First-principles data

We ran HSE06 on C4HgN4Se4Zn (I-4, #82) and found that its calculated band gap is 3.30 eV.
Measurements on F2Mn (phase not stated) find a band gap of 9.9 eV (polymorph uncertain). We ran r2SCAN+U on α-PbCl2-type F2Mn and found that its calculated band gap is 4.29 eV.
When Bi2Ru (Pnnm, #58) is calculated with HSE06, the calculated band gap is 0.19 eV.
When CdNa2SnTe4 (I-4, #82) is calculated with r²SCAN, the calculated band gap is 1.56 eV.
In experiments on O3Sb2 (senarmontite, Fd-3m), the band gap is 4.2 eV. When O3Sb2 (C2/m, #12) is calculated with HSE06, the calculated band gap is 3.89 eV.
We ran r2SCAN+rVV10 on MnNNi2 (Pbcm, #57) and found that its calculated band gap is 0.00 eV.
When AsBa2Li (P63/mmc, #194) is calculated with GGA-PBE, the calculated band gap is 0.00 eV.
We ran HSE06 on K4PdSSe4 (Pmm2, #25) and found that its calculated band gap is 1.53 eV.
When YFe2Be2 (I4/mmm) is calculated with r²SCAN, the calculated band gap is 0.00 eV.
When LuOTaTe2 (R-3m, #166) is calculated with r2SCAN+rVV10, the calculated band gap is 0.00 eV.
We ran DD-r2SCANH on BKO6Si2 (P1, #1) and found that its calculated band gap is 9.07 eV.
We ran r2SCAN+D4 on Br5Rh2Te (C2/m, #12) and found that its calculated band gap is 0.91 eV.
When As2CdP2 (P21/c, #14) is calculated with HSE06, the calculated band gap is 0.51 eV.
We ran r2SCAN+rVV10 on KLaO6Ti2 (I-42m, #121) and found that its calculated band gap is 2.35 eV.
We ran r2SCAN+rVV10 on AuI2Li (P3221, #154) and found that its calculated band gap is 3.09 eV.
We ran r2SCAN0 on Cs2F6HeSi (I4/mmm, #139) and found that its calculated band gap is 10.01 eV.
When Cl5K2Mn (P4/mmm, #123) is calculated with r2SCANh, the calculated band gap is 1.90 eV.
We ran HSE06 on KMgSb (P4/nmm, #129) and found that its calculated band gap is 1.89 eV.
When ErLiSn (P63mc, #186) is calculated with GGA-PBE (remark: 4f levels left out), the calculated band gap is 0.00 eV.
We ran HSE06 on Ce3Sc4O12 (R3) and found that its calculated band gap is 3.88 eV.
We ran r²SCAN on SiYZn (I41md, #109) and found that its calculated band gap is 0.00 eV.
We ran HSE06 on cubic Cl6K2Te and found that its calculated band gap is 3.11 eV.
We ran r2SCAN+rVV10 on I10OsY6 (P-1, #2) and found that its calculated band gap is 0.28 eV.
We ran r²SCAN on Ba2OS (R-3m, #166) and found that its calculated band gap is 2.42 eV.